crystal, space group, system, experiment, theory, calculated band-gap energy [eV]
ordered CoGe0.25Si0.75, R3, +3.6% shear strain between [0001] and [11-20], -, rSCAN, 0.0
K2AgF4 (potassium tetrafluoroargentate(II)), Cmmm, -, -, rev-vdW-DF2, 0.0
wurtzite magnesium oxide, P63mc, -, "MgO (rock-salt, Fm-3m): band gap 8.0 eV (approximate value)", DFT-PBE, 3.4
Li8HfO6, R-3, "+1.6% biaxial strain in the (0001) plane, other dimensions held", -, HSE06@PBE, 7.1